Formula & Space group & Theory & Computed band gap [eV] \\
\hline
trigonal InSiTe3 & P-31m, #162 & HSE12s & 1.03 \\
orthorhombic Ti6CrMn3Ir2 & Amm2, #38 & r²SCAN & 0.00 \\